DFT results

Q: What does HSE03 give for monoclinic VCuBr₂F in P2/m, #10 (at p = 10 GPa)?
A: The magnetic moment per atom is 0.6 μ_B/atom.

Task: estimate the DFT-PBEsol result for rock-salt MnO in Fm3̄m, #225 (remark: not the ground state).
Answer: magnetic moment per atom 2.3 μ_B/atom